DFT (r2SCAN) gives a nanosheet of As4SeS5 (remark: doubtful: it includes the strain energy of another functional's geometry) an enthalpy of mixing from the two-dimensional end members As2Se3 and As2S3 of the same structure type of -3.263 meV/atom.